Crystal & Symmetry & Case & Functional & Remark & Substitution energy [eV] \\
\hline
Nb2In & I4/mmm, no. 139 & substitutional vanadium impurity at the Nb site, substituted fraction x = 1/18 & HSE06 & - & 0.3 \\
Ru3Rh2CoAl6 & C2/m, no. 12 & point defect Pd_Ru (site 1 of 2), substituted fraction x = 1/6 & SOGGA & doubtful: it includes the strain energy of another functional's geometry & -0.8 \\
CaPt4Ga6 & P-6m2, no. 187 & point defect Ag_Pt (10-fold site), substituted fraction x = 1/12 & GAM & doubtful: it includes the strain energy of another functional's geometry & 1.5 \\
vanadium ditelluride & P-3m1, no. 164 & point defect Sn_V, substituted fraction x = 1/9 & r2SCAN+rVV10 & doubtful: it includes the strain energy of another functional's geometry & 0.8 \\
Ca2Pd3Al4Ge & P-4m2 & Sr substituting for Ca, 1 in 8 & LDA & doubtful: it includes the strain energy of another functional's geometry & 0.1 \\
Mg2HgZnTe4 & P-4m2 & Cd substituting for Zn, 1 in 4 & SevenNet-l3i5 (machine-learned potential) & - & 0.0 \\
AuCuGa2O4 & P-6m2, no. 187 & point defect Ni_Cu, substituted fraction x = 1/4 & BEEF-vdW & - & 0.7 \\
Ce3AlC & Pm-3m & Sn substituting for Al, 1 in 8 & PBEsol & - & -1.4 \\
MgCd2ZnO4 & C2/m, no. 12 & point defect In_Cd, substituted fraction x = 1/8 & PBEsol & - & -0.3 \\
SrBi2O6 & P-31m, no. 162 & point defect Ge_Bi, substituted fraction x = 1/6 & TM & - & -0.8 \\
Ba2LaTaO6 & R-3, no. 148 & point defect Sr_Ta, substituted fraction x = 1/4 & WC & doubtful: it includes the strain energy of another functional's geometry & 9.2 \\
Cr3Si-type Ta3Pt & - & point defect Al_Pt, substituted fraction x = 1/8 & r²SCAN & - & 0.5 \\
SrCaPb & Pnma & Ga substituting for Pb, 1 in 8 & PET-OMat-S+D3(BJ) (machine-learned potential) & - & 1.0 \\
Sc2NbSi2 & P4/mbm, no. 127 & point defect W_Nb, substituted fraction x = 1/6 & MS-B86bl & doubtful: it includes the strain energy of another functional's geometry & 0.6 \\
SnSi7C8 & C2, no. 5 & point defect B_C (site 1 of 4), substituted fraction x = 1/24 & r²SCAN & - & 2.3 \\
ZnN6 & P1, no. 1 & point defect C_N (site 5 of 8), substituted fraction x = 1/24 & r2SCAN+D3(BJ) & - & 2.1 \\
La2MoO6 & P21/c, no. 14 & substitutional vanadium impurity at the Mo site, substituted fraction x = 1/4 & r2SCAN+rVV10 & - & 0.7 \\
Y2Co3Ge & R-3m, no. 166 & point defect Zr_Y, substituted fraction x = 1/8 & MS0 & doubtful: it includes the strain energy of another functional's geometry & -0.4 \\
KV3Sb5 & P6/mmm & Ga substituting for Sb (6-fold site), 1 in 15 & PBEsol & - & 0.0 \\
Ir2CuZn5 & I4/mmm, no. 139 & point defect Rh_Ir, substituted fraction x = 1/8 & r2SCAN-L & doubtful: it includes the strain energy of another functional's geometry & -0.5 \\
ScAlTiO5 & Cmc21, no. 36 & point defect F_O (site 4 of 5), substituted fraction x = 1/30 & r²SCAN & - & 0.0 \\
Föppl-structure lithium peroxide & - & point defect Ag_Li (site 2 of 2), substituted fraction x = 1/16 & PBEsol & - & 5.8 \\
InAl2P3 & Cc, no. 9 & point defect As_P (site 3 of 3), substituted fraction x = 1/24 & LDA & doubtful: it includes the strain energy of another functional's geometry & 0.2 \\
Ba3UAgS6 & R-3c, no. 167 & point defect Pa_U, substituted fraction x = 1/4 & PBEsol & - & -1.2 \\
PtPb2 & I4/mcm & Ag substituting for Pb, 1 in 16 & SevenNet-l3i5 (machine-learned potential) & - & 0.3 \\
PtCu & Pmc21 & Al substituting for Pt (next to 9 Cu and 3 Pt), 1 in 12 & r2SCAN+SOC & doubtful: it includes the strain energy of another functional's geometry & -1.2 \\
Cs2AgAuCl6 & I4/mmm, no. 139 & point defect I_Cl (next to 1 Ag), substituted fraction x = 1/24 & r²SCAN & - & 0.8 \\
RuPdGaAl & Pmmm, no. 47 & point defect Cd_Ga, substituted fraction x = 1/8 & PBEsol & - & 1.1 \\
In4Al2P3As3 & Pmm2, no. 25 & point defect Sn_P (site 2 of 3), substituted fraction x = 1/6 & MS-B86bl & doubtful: it includes the strain energy of another functional's geometry & 2.0 \\
D019 Ni3In & - & point defect Na_In, substituted fraction x = 1/6 & r²SCAN & doubtful: it includes the strain energy of another functional's geometry & 2.3 \\
MnHfAs2 & P-3m1, no. 164 & point defect P_As (next to 3 Hf and 3 Mn), substituted fraction x = 1/16 & optPBE-vdW & doubtful: it includes the strain energy of another functional's geometry & -0.4 \\
tungsten mononitride & P63mc, no. 186 & point defect Bi_W (site 2 of 2), substituted fraction x = 1/16 & AM05 & doubtful: it includes the strain energy of another functional's geometry & 6.5 \\